| crystal | case | method | remark | result |
|---|---|---|---|---|
| amorphous In-Zn oxide (In:Zn = 5:1) | O atom (neighbours In at 2.13 Å (which has 5 O), In at 2.16 Å (5 O), In at 2.28 Å (6 O), In at 2.38 Å (5 O); 2.61 Å from the defect) at interstitial H (charge -1; as H on metal; nearest metals In at 1.9 Å, In at 1.9 Å, In at 2.3 Å, In at 3.0 Å and Zn at 3.6 Å) | HSE06 on r²SCAN geometries | such values missed their lab check; a learned potential made the glass; usually not the lowest form at this charge | ¹⁷O quadrupole coupling constant (C_Q) 3.30 MHz; electric field gradient asymmetry parameter 0.13 |
| amorphous In-Ga-Zn oxide (In:Ga:Zn = 1:4:1) | O atom (bonded to 1 In, 1 Ga and 1 Zn; 2.68 Å from the defect) at interstitial H (charge -1; as a hydroxyl; nearest metals Ga at 2.4 Å, Ga at 2.7 Å, In at 2.8 Å, In at 3.0 Å and Ga at 3.1 Å) | LAK on r²SCAN geometries | such values missed their lab check; a learned potential made the glass; metals trap two of the electrons, and in HSE06 such forms are almost never as stable as charge +1; the sign means little, as η is near 1 | ¹⁷O quadrupole coupling constant (C_Q) -4.34 MHz |
| amorphous In-Ga-Zn-O (In:Ga:Zn = 10:1:1) | O atom (bonded to 3 In and 1 Zn; 3.86 Å from the defect) at interstitial H (charge +1; as a hydroxyl; nearest metals Zn at 2.5 Å, In at 2.7 Å, In at 2.8 Å, In at 2.8 Å and In at 3.4 Å) | r2SCAN meta-GGA | such values missed their lab check; a learned potential made the glass | ¹⁷O quadrupole coupling constant (C_Q) 4.22 MHz; electric field gradient asymmetry parameter 0.36 |
| amorphous gallium-zinc oxide (5:1 Ga:Zn) | O atom (bonded to 3 Ga and 1 Zn; 3.66 Å from the defect) at an O vacancy with one H 2.4 Å away (charge -1; as H on metal; the missing O was bonded to 3 Ga; the metals nearest to the vacant site are Ga at 1.5 Å, Ga at 1.7 Å, Ga at 2.1 Å, Ga at 3.1 Å and Zn at 3.4 Å) | LAK on r²SCAN geometries | such values missed their lab check; a learned potential made the glass; metals trap two of the electrons; the sign means little, as η is near 1 | ¹⁷O quadrupole coupling constant (C_Q) 1.26 MHz |
| amorphous In-Ga-Zn-O (In:Ga:Zn = 2:1:3) | O atom (bonded to 1 In, 1 Ga and 1 Zn; 2.66 Å from the defect) at interstitial H (charge -1; as H on metal; nearest metals Zn at 1.6 Å, Zn at 1.7 Å, Zn at 2.8 Å, Zn at 2.8 Å and Ga at 3.0 Å) | LAK on r²SCAN geometries | such values missed their lab check; a learned potential made the glass; usually not the lowest form at this charge | ¹⁷O quadrupole coupling constant (C_Q) 4.78 MHz |
| amorphous gallium-zinc oxide (1:5 Ga:Zn) | O atom (bonded to 3 Zn; 2.80 Å from the defect) at an O vacancy holding two H (charge 0; as two H on metals; the missing O was bonded to 1 Ga and 3 Zn; nearest metals Zn at 1.6 Å, Ga at 2.0 Å, Zn at 2.2 Å, Zn at 2.3 Å and Ga at 3.3 Å) | r2SCAN meta-GGA | such values missed their lab check; a learned potential made the glass | ¹⁷O quadrupole coupling constant (C_Q) 4.35 MHz; electric field gradient asymmetry parameter 0.10 |
| amorphous gallium-zinc oxide (1:2 Ga:Zn) | O atom (bonded to 1 Ga and 2 Zn; 3.96 Å from the defect) at interstitial H (charge -1; as H on metal; nearest metals Zn at 1.7 Å, Zn at 1.7 Å, Zn at 2.6 Å, Ga at 2.7 Å and Zn at 2.7 Å) | LAK on r²SCAN geometries | such values missed their lab check; a learned potential made the glass; usually not the lowest form at this charge | ¹⁷O quadrupole coupling constant (C_Q) 3.36 MHz |
| amorphous In-Ga-Zn oxide (In:Ga:Zn = 1:1:2) | O atom (bonded to 3 In and 1 Zn; 3.66 Å from the defect) at an O vacancy holding two H (charge +2; as one H on metal and a hydroxyl; the missing O was bonded to 1 Ga and 2 Zn; nearest metals Ga at 1.9 Å, Zn at 2.0 Å, Zn at 2.5 Å, Ga at 3.3 Å and Zn at 3.4 Å) | LAK on r²SCAN geometries | such values missed their lab check; a learned potential made the glass | ¹⁷O quadrupole coupling constant (C_Q) -2.00 MHz |
| a-InGaZnO$_{4}$ | O atom (bonded to 2 In and 1 Ga; 3.11 Å from the defect) at an O vacancy with one H 2.3 Å away (charge +1; as H on metal; the missing O was bonded to 1 In, 1 Ga and 2 Zn; the metals nearest to the vacant site are Ga at 2.0 Å, Zn at 2.2 Å, Zn at 2.4 Å, In at 3.0 Å and Ga at 3.1 Å) | HSE06 on r²SCAN geometries | such values missed their lab check; a learned potential made the glass | ¹⁷O quadrupole coupling constant (C_Q) 4.32 MHz |
| amorphous indium-gallium oxide (1:2 In:Ga) | O atom (bonded to 2 In and 1 Ga; 2.99 Å from the defect) at interstitial H (charge +1; as a hydroxyl; nearest metals Ga at 2.5 Å, Ga at 2.6 Å, Ga at 2.8 Å, Ga at 2.9 Å and In at 3.1 Å) | r2SCAN meta-GGA | such values missed their lab check; a learned potential made the glass; includes a lasting rearrangement of the glass | ¹⁷O quadrupole coupling constant (C_Q) 5.35 MHz; electric field gradient asymmetry parameter 0.44 |
| amorphous indium-zinc oxide (1:3 In:Zn) | O atom (bonded to 1 In and 3 Zn; 2.77 Å from the defect) at an O vacancy holding two H (charge +2; as one H on metal and a hydroxyl; the missing O was bonded to 4 Zn; nearest metals Zn at 1.9 Å, Zn at 1.9 Å, Zn at 2.1 Å, Zn at 3.2 Å and Zn at 3.4 Å) | HSE06 on r²SCAN geometries | such values missed their lab check; a learned potential made the glass | ¹⁷O quadrupole coupling constant (C_Q) -2.05 MHz |
| a-In$_{2}$O$_{3}$ | O atom (bonded to 3 In; 2.85 Å from the defect) at an O vacancy holding one H (charge +1; as H on metal; the missing O was bonded to 4 In; nearest metals In at 1.9 Å, In at 2.2 Å, In at 2.2 Å, In at 2.7 Å and In at 3.4 Å) | HSE06 on r²SCAN geometries | such values missed their lab check; a learned potential made the glass; the sign means little, as η is near 1 | ¹⁷O quadrupole coupling constant (C_Q) 4.77 MHz |
| amorphous In-Ga-Zn-O (In:Ga:Zn = 3:2:1) | O atom (of a hydroxyl; neighbours Ga at 1.96 Å (which has 5 O), In at 2.21 Å (5 O), In at 2.46 Å (6 O); H at 0.974 Å; 0.97 Å from the defect) at an O vacancy holding two H (charge +2; as one H on metal and a hydroxyl; the missing O was bonded to 2 In and 2 Ga; nearest metals Ga at 1.7 Å, In at 2.3 Å, In at 2.4 Å, Ga at 2.6 Å and In at 3.5 Å) | LAK on r²SCAN geometries | such values missed their lab check; a learned potential made the glass; the sign means little, as η is near 1 | ¹⁷O quadrupole coupling constant (C_Q) -6.13 MHz; electric field gradient asymmetry parameter 0.79 |
| amorphous In-Ga-Zn-O (In:Ga:Zn = 2:1:1) | O atom (bonded to 2 Ga and 2 Zn; 2.30 Å from the defect) at an O vacancy with one H 2.9 Å away (charge -1; as H on metal; the missing O was bonded to 2 In, 1 Ga and 1 Zn; the metals nearest to the vacant site are Ga at 1.6 Å, In at 1.9 Å, Zn at 2.3 Å, In at 2.3 Å and Zn at 3.0 Å) | LAK on r²SCAN geometries | such values missed their lab check; a learned potential made the glass; it may ionize in a larger cell; metals trap two of the electrons, and in HSE06 such forms are almost never as stable as charge +1 | ¹⁷O quadrupole coupling constant (C_Q) 2.01 MHz |
| amorphous indium-zinc oxide (1:1 In:Zn) | O atom (bonded to 2 In and 2 Zn at 1.94 to 2.31 Å), defect-free, melt-quenched sample 6 | HSE06 on r²SCAN geometries | such values missed their lab check; a learned potential made the glass | ¹⁷O quadrupole coupling constant (C_Q) 3.51 MHz |
| amorphous In-Ga-Zn-O (In:Ga:Zn = 4:1:1) | O atom (bonded to 3 In and 1 Zn at 2.02 to 2.18 Å), defect-free, melt-quenched sample 5 | r2SCAN meta-GGA | such values missed their lab check; a learned potential made the glass | ¹⁷O quadrupole coupling constant (C_Q) -2.63 MHz; electric field gradient asymmetry parameter 0.53 |
| amorphous In-Zn oxide (In:Zn = 1:5) | O atom (bonded to 4 Zn; 2.80 Å from the defect) at an O vacancy holding two H (charge +2; as one H on metal and a hydroxyl; the missing O was bonded to 2 In and 2 Zn; nearest metals Zn at 1.9 Å, Zn at 1.9 Å, In at 2.6 Å, In at 2.9 Å and Zn at 3.3 Å) | LAK on r²SCAN geometries | such values missed their lab check; a learned potential made the glass | ¹⁷O quadrupole coupling constant (C_Q) 2.89 MHz |
| amorphous Ga-Zn oxide (Ga:Zn = 2:1) | O atom (bonded to 3 Ga; 2.97 Å from the defect) at an O vacancy holding one H (charge -1; as H on metal; the missing O was bonded to 2 Ga and 1 Zn; nearest metals Ga at 1.8 Å, Ga at 1.9 Å, Ga at 3.1 Å, Ga at 3.1 Å and Zn at 3.3 Å) | LAK on r²SCAN geometries | such values missed their lab check; a learned potential made the glass; metals trap two of the electrons | ¹⁷O quadrupole coupling constant (C_Q) -3.98 MHz |
| amorphous In-Ga-Zn-O (In:Ga:Zn = 1:2:1) | O atom (bonded to 2 Ga and 1 Zn; 3.28 Å from the defect) at an O vacancy holding one H (charge +1; as H on metal; the missing O was bonded to 2 Ga and 1 Zn; nearest metals Ga at 1.6 Å, Zn at 2.6 Å, Ga at 2.7 Å, Ga at 2.9 Å and Ga at 3.1 Å) | r2SCAN meta-GGA | such values missed their lab check; a learned potential made the glass | ¹⁷O quadrupole coupling constant (C_Q) 5.58 MHz; electric field gradient asymmetry parameter 0.51 |
| amorphous indium-zinc oxide (2:1 In:Zn) | O atom (bonded to 3 In and 1 Zn at 1.98 to 2.33 Å), defect-free, melt-quenched sample 5 | r2SCAN meta-GGA | such values missed their lab check; a learned potential made the glass; the sign means little, as η is near 1 | ¹⁷O quadrupole coupling constant (C_Q) -3.01 MHz; electric field gradient asymmetry parameter 0.94 |
| amorphous In-Ga oxide (In:Ga = 1:1) | O atom (bonded to 2 In and 2 Ga; 3.87 Å from the defect) at an O vacancy holding one H (charge -1; as H on metal; the missing O was bonded to 3 In and 1 Ga; nearest metals Ga at 1.5 Å, In at 2.4 Å, In at 2.4 Å, In at 2.5 Å and Ga at 3.6 Å) | r2SCAN meta-GGA | such values missed their lab check; a learned potential made the glass; it may ionize in a larger cell; metals trap two of the electrons, and in HSE06 such forms are almost never as stable as charge +1 | ¹⁷O quadrupole coupling constant (C_Q) 4.05 MHz; electric field gradient asymmetry parameter 0.19 |
| amorphous In-Ga-Zn oxide (In:Ga:Zn = 2:3:1) | O atom (bonded to 3 In; 2.85 Å from the defect) at an O vacancy with one H 2.5 Å away (charge -1; as H on metal; the missing O was bonded to 2 In, 1 Ga and 1 Zn; the metals nearest to the vacant site are In at 1.6 Å, Ga at 1.7 Å, Zn at 2.3 Å, In at 2.6 Å and In at 3.5 Å) | LAK on r²SCAN geometries | such values missed their lab check; a learned potential made the glass; metals trap two of the electrons, and in HSE06 such forms are almost never as stable as charge +1; the sign means little, as η is near 1 | ¹⁷O quadrupole coupling constant (C_Q) -4.19 MHz |
| amorphous indium-gallium oxide (1:5 In:Ga) | O atom (bonded to 2 In and 2 Ga at 1.91 to 2.43 Å), defect-free, melt-quenched sample 8 | HSE06 on r²SCAN geometries | such values missed their lab check; a learned potential made the glass | ¹⁷O quadrupole coupling constant (C_Q) -3.09 MHz |
| amorphous indium-gallium oxide (2:1 In:Ga) | O atom (bonded to 2 In and 1 Ga; 3.40 Å from the defect) at interstitial H (charge +1; as a hydroxyl; nearest metals In at 2.4 Å, In at 2.4 Å, In at 2.7 Å, Ga at 2.7 Å and Ga at 2.9 Å) | r2SCAN meta-GGA | such values missed their lab check; a learned potential made the glass | ¹⁷O quadrupole coupling constant (C_Q) 5.11 MHz; electric field gradient asymmetry parameter 0.59 |